With rev-vdW-DF2, we obtain for an ordered monolayer of the thiol C7H8S (R-SH → RS* + H*, R = benzyl, H* on a surface anion) on bare anatase TiO2(101) (2.58 molecules per nm², 1 per cell) (remark: this kind of calculation missed its lab check; such changes were mostly too negative; protons moved, so the layer isn't quite the equation's product) a ΔWF upon coating (vacuum-level offset, band bending not included) of -1.15 eV. With PBEsol ΔSCF on r2SCAN+rVV10 geometries, we obtain for a surface O atom (bonded to Ga and In, and to Ga of the adsorbate; 0.4 Å below the adsorbate-free surface's top heavy atom; one of 2 alike) beside the adsorbed product of the step O-H* + O-GaEt2* → (O)2GaEt* + C2H6 (earlier: GaEt3 binds at O-H and loses Et as C2H6) on a-InGaZnO4 with OH coverage of 6.9 nm⁻² (surface coverage 0.86 nm⁻²) (remark: its lab check passed, but had no case like this; one small patch, and a learned potential made the glass; the surface is metastable, as it has a lower form; the product may have lower forms) an O 1s binding energy (referenced to the vacuum level of the adsorbate-free surface, calibrated to one measured line) of 535.34 eV and an O 1s CLS relative to the substrate component of 0.69 eV. With r2SCAN, we obtain for B on Ge's site next to P on Si's site in zinc-blende SiGe in F-43m (an ordered alloy, charge 0, C3v symmetry, atom: the defect's P, with 1 B and 3 Ge as neighbours) a largest principal self-force constant with all other atoms frozen of 11.3 eV/Å², an on-site force constant along the intermediate principal axis (all other atoms fixed) of 11.2 eV/Å² and a lowest eigenvalue of the single-atom Hessian (all other atoms frozen) of 10.5 eV/Å². With HSE06, we obtain for Al on Si's site next to a vacancy of O in ZrSiO4 in I41/amd (charge 0, spin 1/2, about Cs symmetry, nucleus: Zr with 8 O at 2.12 to 2.28 Å, 3.63 Å from the atom with the most spin) a ⁹¹Zr nuclear quadrupole coupling constant (NQCC) of -25.4 MHz, a η of 0.17, a ∫(ρ↑ − ρ↓) dV over the atom's Voronoi cell of 0.008 electrons, a site-projected net spin of s character (PAW sphere) of 0.003 electrons, an integrated p spin density inside the atomic PAW sphere of 0.001 electrons and an integrated d spin density inside the atomic PAW sphere of 0.005 electrons. Calculations on interstitial H in amorphous In-Zn oxide (In:Zn = 1:3) (153-atom sample no. 4) with r2SCAN + transition-state theory (remark: a learned potential made the glass; the activation energy is too high, to judge by measurements) yield a log10 D0 (cm²/s), q = +1, 100–400 °C of -1.3. Calculations on the combined attack of HF and H3O⁺ on a Si(OSiH3)2F-OSiH3 cluster representing SiO2 with Si–O bond rupture in aqueous medium (3 additional explicit water molecules, 1 M preassociated etchant, associative pathway) with r2SCAN-D4/SMD//B3LYP-D4 (remark: this method missed its lab check; in ωB97M-V/SMD it lies below a neighboring minimum, so is no barrier from that side) yield a Gibbs free energy change from the isolated reactants to the second transition state (hydrogen transfer) at 25 °C of 52.7 kJ/mol. With DD-RSH-CAM, we obtain for a Ba substitutional on Al (Ba(Al)) in Al7BN8 in Cm, no. 8 (alloy with ordered site occupancy, 4b crystallographic site with 4 adjacent nitrogen atoms, 1.90 Å away on average) (remark: a lower state may be missing; this method missed its lab check on levels) an E_ZPL (electron capture, initial charge 0) of 3.79 eV, a lattice reorganization energy λ (e⁻ capture, initial q = 0) of 0.78 eV, an average phonon energy ⟨ħω⟩ for electron trapping at a defect of charge 0 of 77 meV, a lower-bound Huang-Rhys factor for capture of an electron by the defect with charge 0 of 10.0, a classical ΔEb for nonradiative electron capture at charge 0 of 2.93 eV and a vertical emission energy for radiative electron capture by the 0 state of 3.02 eV. With optB86b-vdW on r2SCAN geometries, we obtain for a Be substitutional on Ta (Be(Ta)) in tantalum mononitride (TaN) in P-62m, no. 189 (lowest-energy inequivalent site) (remark: not checked against measurements; may not be converged with the cell's size) a defect formation energy of dissolved Be, chemical potentials fixed by bulk Be and bulk Ta of 2.06 eV. With HSE06, we obtain for Nb on Zr's site next to Sr on Zr's site in monoclinic ZrO2 in P21/c (charge -2, spin 1/2, about C1 symmetry, nucleus: Zr with 7 O at 1.99 to 2.31 Å, 3.92 Å from the atom with the most spin) (remark: hardly checked against measurements for such a metal; the isotropic part is numerically unsure by about 3 MHz; the isotropic part lacks core polarization) a smallest-magnitude principal value of the ⁹¹Zr hyperfine tensor of 2.40 MHz, a zirconium-91 principal hyperfine coupling (intermediate in magnitude) of 3.73 MHz and a ⁹¹Zr principal hyperfine coupling constant of largest magnitude of 5.19 MHz. Calculations on an antiparallel-stacked InS bilayer (GaSe structure) in AbbA/CbbC stacking (stacking notation starts at the bottom, capitals mark anions) with rev-vdW-DF2 (remark: not checked against measurements) yield a VBM energy with the top-side vacuum level set to zero of -6.281 eV and an energy of the conduction band bottom with the top-side vacuum level set to zero of -5.029 eV. With LC-ωPBE-D3(BJ)/SMD//B3LYP-D4, we obtain for aqueous HF2⁻-mediated cleavage of Si-O in SiF3-OAl(OH)3⁻, a cluster mimicking Al silicate (associative attack at 1 molar etchant, with 3 more water molecules included explicitly) (remark: this method missed its lab check; continuum solvation is poor at so high a charge; includes the metal's uptake of water; the metal may hold too few waters; forms with a further bridge, which can be much lower, were left out) a G_rel of the 3rd intermediate (adduct, T = 25 °C, zero at isolated reactants) of 6.4 kJ/mol, a G(TS4) − G(separated reactants) for Si-O cleavage at 25 °C of 34.3 kJ/mol and a ΔG(separated reactants → product complex) at 25 °C of -11.6 kJ/mol. With binary-encounter-Bethe (BEB) theory on G0W0 levels//ωB97X-D3(BJ), we obtain for gaseous (CF3CO)2O (name: trifluoroacetic anhydride) (remark: this method missed its lab check) a peak electron-impact TICS of 16.4 Å². With LC-ωPBE-D3(BJ)/SMD//B3LYP-D4, we obtain for H2O2/HCl oxidation of the Ge-Ge bond in GeH(OH)2-GeH3, a cluster model of germanium, in water (3 additional explicit water molecules, 1 M preassociated etchant, stepwise oxidation) (remark: this method missed its lab check; B3LYP-D4 and ωB97M-V disagree, so the saddle may be misplaced; ωB97M-V's barriers for Ge and SiGe are far above those from measured etch rates) a largest free energy barrier at 25 °C measured from the reactants or any preceding minimum of 168.1 kJ/mol and a log10 of the Eyring rate constant per bond (s⁻¹) at 25 °C and 1 M preassociated etchant of -16.6. Calculations on a parallel bilayer of CdI2-type ZnCl2 midway between AbC AbC and AbC BcA stacking (stacking notation starts at the bottom, capitals mark anions) with LDA (remark: not checked against measurements) yield a total energy referenced to the AbC AbC stacking order of 8.57 meV per unit cell and an interlayer gap Δz between the interfacial atomic planes of 3.082 Å. With PBEsol on rescaled r2SCAN geometries, we obtain for B bound to the Ru vacancy in Ru2Al3 in I4/mmm, no. 139 (B coordinated by 4 Ru and 1 Al, one Al displaced from its site onto the Ru sublattice, vacancy formation energy included, B from B2H6 with H2 as by-product, removed Ru referenced to elemental Ru) (remark: not checked against measurements) an E_sol (no ZPE) of 2.16 eV and a solution energy E_sol with r²SCAN ZPE of 1.82 eV. With r2SCAN, we obtain for an O atom (bonded to 4 Zn; 3.34 Å from the defect) at interstitial H (charge -1; as a hydroxyl; nearest metals Zn at 2.4 Å, Zn at 2.4 Å, Zn at 2.4 Å, Zn at 2.7 Å and Ga at 2.9 Å) in amorphous ternary oxide containing gallium and zinc in a mole ratio of 1 to 2 (remark: not checked against measurements; a learned potential made the glass; it may ionize in a larger cell; metals trap two of the electrons, and in HSE06 such forms are almost never as stable as charge +1; includes a lasting rearrangement of the glass; without the cell's charged background, about 0.2 eV higher per unit of positive charge; with the core hole its sign may differ) an initial-state oxygen 1s core-electron binding energy minus its mean value in the film without defects of 0.41 eV and an O 1s BE shift (initial state only, same atom, defective minus pristine) of 0.06 eV. With r2SCAN on HSE06 geometries, we obtain for Cu at a substitutional site (Cu(Ge)) in diamond-cubic germanium in Fd-3m, no. 227 (at the measured lattice, charge -1, spin 1, about C3v symmetry, nucleus: Cu with 4 Ge at 2.31 to 2.35 Å, part of the defect and with the most spin) (remark: not checked against measurements; the ground state is unsure; probably depends on the cell's size; sensitive to the k-mesh; rough, as it's sensitive to the k-mesh) a ⁶³Cu quadrupole coupling constant CQ of 28.2 MHz. With harmonic transition-state theory on optB88-vdW//rev-vdW-DF2, we obtain for the reaction CHN(CH)CHCHN* → CHN(C)CHCHN* + H* on Co/Si-terminated CoSi2(110) (remark: the same calculation in rev-vdW-DF2 missed its lab check on barriers) a log10 of the forward rate coefficient in s⁻¹ at 200 °C of 3.9, a log10 of the forward rate coefficient in s⁻¹ at 300 °C of 5.5 and a log10 of the forward rate coefficient in s⁻¹ at 400 °C of 6.7. Calculations on Cu on Y's site in cubic Y2O3 in Ia-3 (charge +2, spin 1, on the Y site with 6 O at a mean 2.28 Å, about C1 symmetry, nucleus: O with 4 Y at 2.18 to 2.39 Å, 2.76 Å from the atom with the most spin) with DD-PBE0 on HSE06 geometries (remark: a lower, rearranged state exists) yield an isotropic hyperfine interaction with the oxygen-17 nucleus of -8.45 MHz, a ¹⁷O anisotropic HFCC A_aniso (A∥ = A_iso + 2A_aniso) of -6.79 MHz, a ¹⁷O quadrupole coupling constant of -1.22 MHz and a ∫(ρ↑ − ρ↓) dV over the atom's Voronoi cell of 0.087 electrons. Calculations on Tc on Al's site in alpha-Al2O3 in R-3c (charge -1, spin 1/2, about C3 symmetry, nucleus: Al with 6 O at 1.84 to 2.02 Å, 2.76 Å from the atom with the most spin, mean of 3 alike) with DD-PBE0 on HSE06 geometries (remark: the isotropic part lacks core polarization) yield an a_iso(²⁷Al) of 1.05 MHz and a ²⁷Al anisotropic hyperfine constant b (A∥ = a + 2b) of 0.69 MHz. Calculations on the reaction EtCpH* → (EtCp)* + H* on Rh(100) (EtCpH: 1-ethylcyclopentadiene) with optB88-vdW//rev-vdW-DF2 (remark: not checked against measurements) yield a ΔEr (each adsorbed species calculated separately) of -0.73 eV. Calculations on the reaction NH* + O* → OH* + N* on Si/Ti-terminated C54-TiSi2(131) (axes a < b < c) with harmonic transition-state theory on RPBE//rev-vdW-DF2 yield a log10 of the forward rate constant in s⁻¹ at 200 °C, per site at unit coverages of -6.6, a log10 of the forward rate constant in s⁻¹ at 300 °C, per site at unit coverages of -3.1, a log10 of the forward rate constant in s⁻¹ at 400 °C, per site at unit coverages of -0.7 and a log10 of the backward rate constant in site⁻¹ s⁻¹ at 300 °C and unit coverages of 1.5. With PBE0-D3(BJ)/SMD//B3LYP-D4, we obtain for the wet-etch step in which aqueous HF2⁻ breaks the Ge-O bond of the GeO2 cluster model Ge(OH)3-OGe(OH)3 (+1 explicit H2O, [etchant] = 1 M, associative route) (remark: this method missed its lab check; the change with temperature is unreliable; with so few waters the barrier may be far off) a log10 of the pseudo-first-order Eyring rate constant per bond in s⁻¹ at 80 °C and 1 mol/L etchant of 8.3. With r2SCAN, we obtain for interstitial B at the core of the pure-edge Lomer dislocation with C core atoms in carborundum (SiC) in F-43m, no. 216 (Burgers vector 1/2⟨110⟩, line along ⟨110⟩, glide plane (001), core structure: 5/7 ring, one defect per 12.3 Å of line) (remark: this method missed its lab check in Si; the crystal between the cell's cores is strongly sheared) a defect–dislocation binding energy at midgap EF, q = +1 at the core and q = +3 in the bulk, positive for attraction of 3.46 eV and a binding energy to the dislocation in charge state +1 (positive = attractive) of 3.83 eV.